crystal, space group, case, theory, remark, result
In3GaAlSb5, R3m, "neutral Ga-on-Sb antisite (site 4 of 5), 40-atom cell", r2SCAN+D3(BJ), "doubtful: the moment doesn't fit the electron count, so bands are partly filled on this k-mesh", net μ_spin per cell 0.855 Bohr magnetons; max. atomic spin moment ms 0.069 Bohr magnetons
SiTe2, -, "neutral silicon-on-tellurium antisite in a sheet, 36 atoms per supercell", GGA-PBE, doubtful, electronic density of states near the Fermi level (within about 0.4 eV) 0.400 states/eV per atom
Hf5ZrTiN7, R3m, -, GGA-PBEsol, -, electronic density of states near the Fermi level (within about 0.4 eV) 0.328 states/eV per atom
CsYCdN2, P-4m2, -, PW91, -, atomic volume 25 A^3/atom